Computed values

- W(100) [Im-3m] deposited on cubic AlSb(100), fit 2: r2SCAN+rVV10 minimum interfacial distance 2.61 Å, dipole potential step across the interface 0.400 eV
- cubic ThP(100) deposited on cubic Ge(100): r2SCAN+rVV10 minimum interfacial distance 3.22 Å, dipole potential step across the interface -1.81 eV
- F-43m YPtSb(110) on I4mm Pb2ZrTiO6(100) [perovskite (110)]: r2SCAN+rVV10 minimum interfacial distance 2.17 Å
- P63/mmc NiSb(10-10) on R-3c Al2O3(01-12), fit 2: r2SCAN+rVV10 minimum interfacial distance 2.64 Å, dipole potential step across the interface 0.104 eV
- hexagonal Mn5Ge3(0001) deposited on trigonal ZrS2(0001): r2SCAN+rVV10 minimum interfacial distance 2.54 Å, dipole potential step across the interface -1.74 eV
- Pmn21 WTe2(001) on P63mc AlN(11-20), fit 3: r2SCAN+rVV10 minimum interfacial distance 3.02 Å, dipole potential step across the interface -0.258 eV
- tetragonal WSi2(101) deposited on cubic InP(110): r2SCAN+rVV10 minimum interfacial distance 2.22 Å, dipole potential step across the interface 0.919 eV
- P63/mmc Nb4AlC3(0001) on P-4m2 AlInAs2(112) [zincblende (110)]: r2SCAN+rVV10 minimum interfacial distance 2.60 Å, dipole potential step across the interface 0.319 eV
- hexagonal Zn(0001) deposited on cubic MgO(100): r2SCAN+rVV10 minimum interfacial distance 2.22 Å, dipole potential step across the interface 1.21 eV
- tetragonal HfSiS(001) deposited on tetragonal ZnGeAs2(100): r2SCAN+rVV10 minimum interfacial distance 2.35 Å, dipole potential step across the interface -0.00905 eV
- Fm-3m Cu(111) on Fd-3m Ge(111), fit 2: r2SCAN+rVV10 minimum interfacial distance 2.37 Å, dipole potential step across the interface -0.439 eV
- rhombohedral AlF3(11-20) deposited on SiO2(100) [P41212], fit 3: r2SCAN+rVV10 minimum interfacial distance 1.60 Å